Simulation summary

We ran HISS on Au incorporated on the In sublattice in c-indium(III) oxide (6-fold O-coordinated In site, mean distance 2.18 Å, total magnetic moment 0 μB for q = +2 and 1 μB for q = +1) (remark: one charge is never the lowest (negative U); such values missed their lab check) and found that its relaxation energy (charge +2, from the geometry of charge +1) is 1.48 eV, its Huang Rhys factor (charge +2, from the geometry of charge +1) is 27, its effective phonon energy (charge +2, along the +2/+1 configuration coordinate) is 52 meV, its relaxation energy (charge +1, from the geometry of charge +2) is 1.47 eV, its Huang Rhys factor (charge +1, from the geometry of charge +2) is 35 and its effective phonon energy (charge +1, along the +2/+1 configuration coordinate) is 39 meV. We ran rev-vdW-DF2//r²SCAN+rVV10 on the reaction Hf* + F* + CH4(g) → Hf(CH3)* + HF(g) at a top Hf atom (originally bonded to 6 F) on HfF4 (-111) surface (simulation cell with a 1.78 nm² cross-section parallel to the surface) (remark: not checked against measurements) and found that its reaction energy of the ligand's uptake is 2.36 eV. We ran harmonic transition-state theory on optB88-vdW//rev-vdW-DF2 on the reaction SiHI* → SiI* + H* on Si-terminated HfSi(210) (axes b < c < a) (remark: the same calculation in rev-vdW-DF2 missed its lab check on barriers) and found that its log10 of the forward rate constant in s⁻¹ (200 °C) is 8.5, its log10 of the forward rate constant in s⁻¹ (300 °C) is 9.4, its log10 of the forward rate constant in s⁻¹ (400 °C) is 10.0 and its log10 of the backward rate constant in s⁻¹ (300 °C, per site at unit coverages) is 11.2. We ran ωB97X-D3(BJ) on gaseous RuO(OH)F3 and found that its dipole moment is 2.65 D. We ran ωB97M-V//ωB97X-D3(BJ) on the product complex of the gas-phase protolysis Ir(cod)Cp + CH3OH → Ir(CH3O)(cod) + CpH (singlet; cod: 1,5-cyclooctadiene) (remark: not checked against measurements) and found that its enthalpy at 298 K relative to the separated reactants is 87.9 kJ/mol. When a freestanding (010)-oriented ZrO2 thin film 6 cation layers thick, cut from the ferroelectric orthorhombic Pca2_1 phase (polarization along the c axis, 2×1 cell, bare, 1 Zr replaced by Ti per 54 Å² cell, dopants in the second cation layer) is calculated with one-shot HSE06 on r²SCAN+rVV10 orbitals and geometries (remark: the same calculation in r2SCAN+rVV10 missed its lab check), the segregation energy from the film's middle (negative if favorable) is -0.431 eV per Ti. We ran r²SCAN on cubic indium arsenide [F-43m, no. 216] (pure shear stress on the (111) plane in the [-1-12] direction) and found that its shortest In-As distance (among the unstrained crystal's neighbours, at the highest stress) is 2.6 Å and its longest In-As distance (among the unstrained crystal's neighbours, at the highest stress) is 2.79 Å. When the ligand transfer F* + Si(CH3)3(OCH3) → OCH3* + SiF(CH3)3, which hands OCH3 to a top Li atom (originally bonded to 5 F) on LiF (100) surface (simulation cell with a 1.18 nm² cross-section parallel to the surface) is calculated with ωB97M-V//r²SCAN+rVV10 (remark: not checked against measurements; a surface atom is also pulled from its site), the reaction energy (from the separated reactants to the adsorbed products, before desorption) is 1.54 eV. We ran a mean-field microkinetic model on rev-vdW-DF2 (worse than guessing on published processes) on thermal ALD of ZrAl3 on Al-terminated D023-ZrAl3(110) from ZrCpCl3, then AlCl3, then H2 (doses: 10 Pa for 2 s then 100 Pa for 10 s then 100 Pa for 10 s, with 5 s purges) (remark: this model missed its lab check; the model has no sink for the precursor's carbon, so any that stays limits growth; no growth of ZrAl3, with solid ZrC favoured; that may be false, as this functional puts deposition too far uphill) and found that its net Al growth per cycle (100 °C) is -0.0052 atoms/nm², its net Zr growth per cycle (100 °C) is 0.00 atoms/nm², its net Al growth per cycle (200 °C) is -0.014 atoms/nm² and its net Zr growth per cycle (200 °C) is 0.00 atoms/nm². When Rh(100) slab with adsorbed atomic Cl is calculated with rev-vdW-DF2, the zero-point energy change on adsorption is 0.03 eV, the net Bader charge on the adsorbate is -0.39 e, the work function change on adsorption (one adsorbate per 1.16 nm²) is -0.06 eV and the highest harmonic wavenumber of the adsorbate is 198 cm-1. When Cr incorporated on the C sublattice in 3C-silicon carbide (net charge +2, 2 unpaired e⁻, Cr relaxes off-site to a V-Cr_i-like complex, no scattering by free electrons or holes) is calculated with PBEsol (partly with r²SCAN force constants) + T-matrix and Boltzmann transport (remark: the same calculation in r2SCAN missed its lab check on dopants that give free carriers; the defect's scattering is probably a little low; leaves out scattering by the defect's spin or reorientation; may not be converged in the phonon mesh; rough, as it's largely extrapolated to long waves; from a small supercell, whose images affect the defect strongly; the force constants are rough; sensitive to a small gap between the defect's levels), the lattice thermal conductivity at 300 K (1e21 defects/cm³) is 40.5 W/(m K). We ran ωB97M-V/SMD//B3LYP-D4 on rupture of the Si–O linkage of Si(OSiH3)(OH)F-OSiH3 (a molecular model of SiO2) in water on attack by HO2⁻ (whose O–O linkage stays intact) (3 additional explicit water molecules, 1 M etchant, associative mechanism) (remark: this method missed its lab check) and found that its Gibbs energy barrier at 25 °C (largest rise from the reactants or any minimum reached first) is 67.7 kJ/mol, its log10 of the Eyring rate per bond in s⁻¹ (25 °C, 1 mol/L of etchant) is 0.9 and its log10 of the second-order Eyring rate constant per bond in L mol⁻¹ s⁻¹ (25 °C, dilute limit) is 5.8.